Simulation summary

* H-terminated Si(111) (one H per surface Si atom), one impact of a neutral 25 eV Ar atom, along the normal, straight-in line passing 1.72 Å from H (z = +1.5 Å) and 1.72 Å from Si (z = 0), z from the top, slab at 0 K, depth convention positive below the host's highest atom: r2SCAN molecular dynamics (remark: one trajectory, not a mean) kinetic energy of the impinging particle at a simulation time of 39.7 fs 13.19 eV, kinetic energy of the impinging particle at a simulation time of 47.6 fs 12.29 eV, kinetic energy of the impinging particle at a simulation time of 75.4 fs 3.58 eV, kinetic energy of the impinging particle at a simulation time of 205.8 fs 0.80 eV, kinetic energy of the impinging particle at a simulation time of 369.1 fs 0.16 eV, kinetic energy of the impinging particle at a simulation time of 532.1 fs 0.08 eV
* restructured model of amorphous Si3N4 containing NH2 and NH, one impact of a neutral 25 eV H atom, perpendicular incidence, aimed 0.1 Å off the highest Si atom, path 0.60 Å from H (0.7 Å above the top) and 0.66 Å from N (at the top), substrate at 0 K, depths from the host's highest atom, positive downward, negative above: r2SCAN molecular dynamics (remark: one trajectory, not a mean; a learned potential made the glass) kinetic energy of the impinging particle at a simulation time of 5.9 fs 17.99 eV, kinetic energy of the impinging particle at a simulation time of 7 fs 14.92 eV, kinetic energy of the impinging particle at a simulation time of 11.2 fs 20.22 eV, kinetic energy of the impinging particle at a simulation time of 15.5 fs 5.86 eV, kinetic energy of the impinging particle at a simulation time of 15.7 fs 3.79 eV, kinetic energy of the impinging particle at a simulation time of 18.1 fs 19.63 eV